An interstitial nitrogen atom in monoclinic gallium oxide (charge +2, spin 1/2, about C1 symmetry, nucleus: Ga with 6 O at 1.89 to 2.21 Å, 2.78 Å from the atom with the most spin) was studied in PBEsol on HSE06 geometries (remark: the isotropic part lacks core polarization), where its isotropic hf interaction constant a of ⁶⁹Ga equals 54.9 MHz and its anisotropic part (A∥ − a_iso)/2 of the ⁶⁹Ga hyperfine interaction equals 2.54 MHz. Within HSE06 on r2SCAN geometries, an O atom (bonded to 1 In, 1 Ga and 1 Zn; to 1 In, 1 Ga and 2 Zn without the defect; 3.37 Å from the defect) at an O vacancy holding two H (charge +2; as one H on metal and a hydroxyl; the missing O was bonded to 2 In and 1 Ga; nearest metals Ga at 1.8 Å, In at 2.3 Å, In at 2.4 Å, Ga at 3.2 Å and In at 3.4 Å) in InGaZnO4 (amorphous, low density, 5.24 g/cm³) (remark: such values missed their lab check; a learned potential made the glass) is found to have a nuclear quadrupole coupling constant C_Q of ¹⁷O of 3.84 MHz. The reaction O-[C3H9Si]* + MoCl5 → O-MoCl4* + [C3H9Si]Cl at a full inhibitor layer of (dimethylamino)trimethylsilane (bound by SiMe3(NMe2) + H* → SiC3H9* + C2H7N; 2.8 per nm²), less one molecule per cell, on amorphous SiO2 with 4.1 OH per nm² (1.45 nm² cell, gas at 10 Pa) was studied in transition-state theory on optB88-vdW//r2SCAN+rVV10 (remark: not checked against measurements; an unconfirmed saddle; one patch of a glass that a learned potential made; the slab has a lower form; with estimated vibrations), where its log k (base 10, k in s⁻¹) for the surface reaction from the adsorbed state at 400 °C equals -1.1. An interstitial magnesium atom in HZO (P21) (ordered alloy, chemical potentials referenced to the elemental phases) was studied in r2SCAN with HSE06 band edges (remark: a lower state may be missing; not checked against measurements), where its defect formation energy at mid-gap equals 0.43 eV and its most stable charge state with the Fermi level at midgap equals 2 e. Within r2SCAN-D4//ωB97X-D3(BJ), the gas-phase TaCl5 + AlH3 ligand-exchange product complex before dissociation into TaHCl4 and AlH2Cl (multiplicity = 1) (remark: not checked against measurements) is found to have a ΔH_298 with respect to the isolated reactants of -147.1 kJ mol⁻¹. one extra H2O molecule (intact or dissociated into two OH groups) in amorphous In-Ga-Zn-O (In:Ga:Zn = 10:1:1) (at a site beside a void where it rests at charge 0 as two hydroxyls, with O bonded to In at 2.24 Å, In at 2.24 Å, In at 2.25 Å, and O bonded to Zn at 1.95 Å, In at 2.15 Å, Fermi level at the conduction band minimum, against water vapour) was studied in r2SCAN (remark: a learned potential made the glass; not checked against measurements, and a related check on crystals missed; without dispersion; one site in one model), where its E^f (q = 0) equals -1.81 eV. An O atom (of a hydroxyl; neighbours Zn at 2.08 Å (which has 4 O), In at 2.17 Å (5 O), In at 2.31 Å (5 O); H at 1.009 Å; 1.01 Å from the defect) at interstitial H (charge +1; as a hydroxyl; nearest metals Zn at 2.4 Å, In at 2.5 Å, In at 2.6 Å, In at 2.7 Å and In at 2.7 Å) in amorphous 4:1:1 indium-gallium-zinc oxide was studied in r2SCAN with a full core hole (remark: such values missed their lab check; a learned potential made the glass), where its O K-edge onset energy relative to that of the same atom in the defect-free cell equals 1.29 eV and its O K-edge XANES centroid shift (same atom, with defect minus without) equals 1.29 eV. Within r2SCAN with HSE06 band edges, a gallium substitutional on scandium in cubic scandium oxide (site 8a, first shell 6 × O at 2.12 Å on average, in the dopant's best-case growth limit, with Ga at -3.57 eV and Sc at -8.01 eV versus their elemental reference phases) (remark: not checked against measurements) is found to have a formation energy at the VBM for charge state -1 of 6.34 eV. The band of the twist of SiH2 bonded to two Ge (one mode per cell) at the reacting site after the step SiH2(g) → SiH2* (at the two atoms of one dimer (bare Ge and bare Ge)) on silicon (001) (clean, 2x1 reconstruction) (simulation cell of 2.4 nm²) was studied in PBEsol (remark: not checked against measurements; the product may have lower forms), where its I_IR per cell (E ⊥ surface) equals 0.0 km/mol. Ga on Ti's site next to a vacancy of Ti in C54 TiSi2 (Fddd) (in the lowest form on its migration path) was studied in PBEsol (remark: not checked against measurements), where its P_min, lowest principal value of the elastic dipole tensor P_ij (P > 0 for expansion) equals -5.9 eV, its middle principal value of the elastic dipole tensor P_ij (positive = expands the crystal) equals 0.6 eV and its largest principal value of the elastic dipole tensor (positive for lattice expansion) equals 4.7 eV. Ta-for-W substitution in a freestanding 2H-phase WTe2 monolayer was studied in r2SCAN+rVV10 (remark: not checked against measurements), where its E_f(q=0), references bcc Ta and bcc W equals -0.86 eV. ZrO2:Ca (Pca2₁, 3.12% cation-site substitution, 1.56% of O sites vacant for charge balance) (film orientation (111), biaxial strain +3%, one Zr31CaO63 SQS, switching path: uniform, via Pbcm, oxygen through the cation planes) was studied in r2SCAN+rVV10, where its average volume per cation in the transition-state structure equals 34.70 Å^3 and its calculated band gap (at the transition state) equals 3.9 eV. Within r2SCAN with HSE06 band edges, an arsenic substitutional on oxygen in alpha-tellurium dioxide (remark: this method missed its lab check on levels) is found to have a zero-phonon line (ZPL) for hole capture at q = -1 of 2.19 eV, a d_FC (hole capture, initial charge state -1) of 0.54 eV, an avg. phonon energy (h⁺ capture at q = -1) of 51 meV, a lower limit of the Huang-Rhys parameter for hole capture at q = -1 of 10.5, a ΔE_b (classical, nonradiative hole capture, q = -1) of 1.27 eV and an emission FWHM at 300 K for hole capture in charge state -1 of 0.45 eV. Within LDA, antipolar orthorhombic (Pbca) HfO2 with uncompensated vacancies on 3.12% of the O sites (clamped to the polar phase's (111) plane at -2% biaxial strain, in its own lowest orientation, Hf32O62 cell) (remark: not checked against measurements) is found to have a pseudocubic short-axis length of 4.915 angstrom, an intermediate pseudocubic lattice parameter of 4.941 angstrom and a pseudocubic long-axis length of 5.139 angstrom. Within ωB97M-V/SMD//B3LYP-D4, aqueous Si–N bond hydrolysis in the silicon nitride model cluster Si(NH2)3-NH2 with assistance from H2PO4⁻ (3 additional explicit H₂O, etchant at 1 mol L⁻¹, alternative pathway (associative) rather than the lowest found) (remark: this method missed its lab check; ωB97M-V's Si-N barriers are far below those from measured etch rates) is found to have a Gibbs free energy barrier at 25 °C (largest rise from the reactants or any preceding minimum) of 33.5 kJ mol⁻¹. A Hf atom (bonded to 6 O at 2.03 to 2.21 Å; 5.7 Å into the amorphous HfO2 from the interface) in a stack of a-La2O3 on a-HfO2 was studied in r2SCAN ΔSCF on HSE06 geometries (remark: atoms' shifts narrowly missed their lab check; one small model of the interface; the frozen core made Hf's shifts 21% too large in test molecules), where its Hf 4f binding energy shift relative to the average inside the amorphous HfO2 equals 0.01 eV. gaseous TeBr3 (name: tellurium tribromide) was studied in ωB97X-D3(BJ), where its harmonic wave number ν̃ of vibration 1 of 6 in order of increasing energy equals 60 1/cm, its harmonic wave number ν̃ of vibration 2 of 6 in order of increasing energy equals 76 1/cm, its harmonic wave number ν̃ of vibration 3 of 6 in order of increasing energy equals 96 1/cm, its harmonic wave number ν̃ of vibration 4 of 6 in order of increasing energy equals 208 1/cm, its harmonic wave number ν̃ of vibration 5 of 6 in order of increasing energy equals 224 1/cm and its harmonic wave number ν̃ of vibration 6 of 6 in order of increasing energy equals 286 1/cm. Within transition-state theory on optB88-vdW//r2SCAN+rVV10, the reaction MoOF4 → MoOF3* + F* on clean (110) facet of Mo (1.12 nm² supercell, gas pressure 10 Pa) (remark: r2SCAN+rVV10 missed its lab check on sticking probabilities; an upper limit; no saddle was found) is found to have a log10 of the site-normalized net reaction rate in s⁻¹ at 150 °C, with competing channels neglected of 4.3, a log10 of the site-normalized net reaction rate in s⁻¹ at 250 °C, with competing channels neglected of 4.2, a log10 of the site-normalized net reaction rate in s⁻¹ at 350 °C, with competing channels neglected of 4.2 and a log10 of the site-normalized net reaction rate in s⁻¹ at 450 °C, with competing channels neglected of 4.2. aluminum impurity at the CSL Σ3 (112)[1-10] symmetric tilt boundary in face-centred cubic copper (one solute per 0.63 nm² of boundary area) was studied in r2SCAN (remark: only its sign was checked against measurements), where its ΔW_sep per solute atom (Rice-Wang), solute at the most stable site of either fracture surface, negative for embrittlement equals -0.08 eV and its change in work of separation per unit area (solute at its most stable site on either fracture surface) equals -0.02 J/m^2. Within r2SCAN, a Ga atom (bonded to 4 O at 1.82 to 1.89 Å) in amorphous 5:1:3 indium-gallium-zinc oxide (quenched structure 4, no defects) (remark: such values missed their lab check; a learned potential made the glass) is found to have a C_Q (e²qQ/h) of ⁷¹Ga of -16.2 MHz and an asymmetry η_Q of the quadrupole coupling tensor of 0.74. Sb on C's site in C (Fd-3m) (charge +1, no free-carrier scattering, 1e20 defects/cm³) was studied in HSE06 (partly with r2SCAN force constants) + T-matrix and Boltzmann transport (remark: the same calculation in r2SCAN missed its lab check on dopants that give free carriers; from a small supercell, whose images affect the defect strongly), where its average inverse relaxation time for phonon-defect scattering at 4 THz (mass term only) equals 6.2 ns⁻¹, its average inverse relaxation time for phonon-defect scattering at 6 THz (mass term only) equals 110 ns⁻¹, its average inverse relaxation time for phonon-defect scattering at 8 THz (mass term only) equals 950 ns⁻¹, its average inverse relaxation time for phonon-defect scattering at 12 THz (mass term only) equals 110 ns⁻¹, its average inverse relaxation time for phonon-defect scattering at 16 THz (mass term only) equals 61 ns⁻¹ and its average inverse relaxation time for phonon-defect scattering at 24 THz (mass term only) equals 75 ns⁻¹. Within scalar-relativistic ωB97M-V, the isolated neutral N–I diatomic system (lowest-energy electronic solution found, vs. two non-interacting atoms) (remark: not checked against measurements) is found to have an interaction energy at a separation of 0.5 Å of 780.6 eV, an interaction energy at a separation of 0.6 Å of 444.7 eV, an interaction energy at a separation of 0.7 Å of 267.2 eV, an interaction energy at a separation of 0.8 Å of 169.3 eV, an interaction energy at a separation of 0.9 Å of 110.5 eV and an interaction energy at a separation of 1 Å of 69.74 eV. NiAl (110) surface, bare before adsorption, with 8.7 × 10¹⁴ N atoms/cm² adsorbed (cell area 0.92 nm²) was studied in r2SCAN+rVV10 (remark: a rebuilt layer, which a real surface needn't reach; r2SCAN+rVV10's magnetism here may be an artefact; this coverage is unstable against its neighbours, or a lower structure was missed), where its mean Bader charge (added N bonded to 2 Al and 2 Ni, with at least one of those over 0.6 Å above it) equals -1.88 e, its mean N-Ni bond length (added N bonded to 2 Al and 2 Ni, with at least one of those over 0.6 Å above it) equals 1.954 Å and its mean N-Al bond length (added N bonded to 2 Al and 2 Ni, with at least one of those over 0.6 Å above it) equals 1.854 Å. A niobium substitutional on silicon in zinc-blende GeSi (ordered model, q = -1, spin moment 2 μ_B, without phonon-carrier scattering, n_def = 1×10²⁰ cm⁻³) was studied in PBEsol (partly with r2SCAN force constants) + T-matrix and Boltzmann transport (remark: the same calculation in r2SCAN missed its lab check on dopants that give free carriers; leaves out scattering by the defect's spin or reorientation; from a small supercell, whose images affect the defect strongly; the real, disordered material conducts heat much less well), where its ⟨τ_ph-def⁻¹⟩ at 0.5 THz (IFC perturbation only) equals 0.055 ns⁻¹, its ⟨τ_ph-def⁻¹⟩ at 1 THz (IFC perturbation only) equals 1.0 ns⁻¹, its ⟨τ_ph-def⁻¹⟩ at 1.5 THz (IFC perturbation only) equals 8.6 ns⁻¹, its ⟨τ_ph-def⁻¹⟩ at 2 THz (IFC perturbation only) equals 180 ns⁻¹, its ⟨τ_ph-def⁻¹⟩ at 3 THz (IFC perturbation only) equals 97 ns⁻¹ and its ⟨τ_ph-def⁻¹⟩ at 4 THz (IFC perturbation only) equals 81 ns⁻¹. Within binary-encounter-Bethe (BEB) theory on Hartree-Fock orbitals with an ωB97M-V threshold, gaseous ScI2(OH) (name: hydroxodiiodoscandium) (remark: not checked against measurements; Hartree-Fock's electronic state may differ from DFT's) is found to have a maximum total electron-impact ionization cross section of 15.5 Å² and an E(σ_max) for electron-impact ionization of 58 eV. a t-HfO2 (100) slab in vacuum (P42/nmc, 8 cation layers) (indexing cell: 3.6 × 3.6 × 5.2 Å, surface substitution: O → 2 Cl, count on each face: 1 per 37 Å² cell) was studied in PBEsol on r2SCAN+rVV10 geometries (remark: not checked against measurements; it may have no barrier to the lower form; rough, as the bare film leaves this phase; only metastable), where its substitution energy per O replaced with 2 Cl, relative to the clean slab, with HCl as reactant and H2O as by-product (negative if exothermic) equals -1.645 eV. the gas-phase dissociative electron attachment e⁻ + GaMe(NMe2)2 → Ga(NMe2)2⁻ + CH3 was studied in r2SCAN-D4//ωB97X-D3(BJ) (remark: not checked against measurements), where its 0 K thermochemical threshold energy equals 1.42 eV. Ru(0001)-(2×2)-O (0.25 ML, hcp sites) after adsorption of 15.9 F/nm² (cell area 1.01 nm²) was studied in rev-vdW-DF2//r2SCAN+rVV10 (remark: a rebuilt layer, which a real surface needn't reach; r2SCAN+rVV10 missed its lab check on level shifts), where its Φ equals 7.65 eV and its change in work function from the unmodified surface equals 2.21 eV. Si-substituted GaN in the zinc blende structure, 12.5% of cation sites, charge-balanced by empty cation sites (4.17% of cation sites) (zero external stress, random alloy modelled by one Ga40Si6N48 SQS) was studied in r2SCAN+rVV10 (remark: not checked against measurements), where its lattice parameter a equals 4.444 angstrom. Within r2SCAN (VASP), interstitial Ar at the coherent twin boundary on (111) in Ge (Fd-3m) (charge 0) is found to have a QTAIM charge of Ar at the energetically most favorable site in the fault of -0.2 e, a closest argon–germanium contact at the energetically preferred site inside the fault of 2.780 angstrom, a Bader charge of Ar far from the fault of -0.2 e, a distance from Ar to its nearest Ge neighbor in the bulk-like region far from the fault of 2.660 angstrom and a relaxation volume at a bulk-like site far from the fault plane of 30.0 Å^3. The reaction Si-H + HF → Si-F + H2 of one molecule with one Si-H bond in a-SiCN:H (39 at.% H, Si36N22C28H54) (r(Si–H) = 1.49 Å, one bond selected for low E_TS, attacked Si CN = 1 (H) + 2 (N) + 1 (C), leaving H CN = 1 (Si)) was studied in r2SCAN on r2SCAN+rVV10 geometries (remark: barely checked against measurements; the glass is a bond-switching model; other bonds change too; probably about 0.2 eV too low, to judge by coupled cluster on molecules; the highest of 2 saddles), where its E(TS) − E(free molecule) − E(empty glass) equals 0.66 eV and its activation energy relative to the molecule's lowest-energy state next to the bond equals 0.95 eV. gaseous SiMe3(vinyl)⁺ (doublet, cation of: vinyltrimethylsilane) was studied in ωB97X-D3(BJ), where its shortest central atom–ligand distance d(Si–C) equals 1.842 angstrom, its longest Si–C distance from the central atom to a ligand equals 1.924 angstrom, its smallest ∠(C–Si–C) equals 89 degrees and its widest C–Si–C angle equals 116 degrees.